First-principles data

PBE0-D3(BJ) run on gaseous Ga(nacnac), nacnac: N,N'-dimethyl-2,4-pentanediiminato finished: dipole moment = 2.97 D, HOMO energy level = -5.42 eV, calculated HOMO–LUMO gap = 4.66 eV, ZPE correction to the electronic energy = 508.8 kJ/mol, S°(298 K) = 439 J/(mol K), strongest IR band position (harmonic) = 1622 cm⁻¹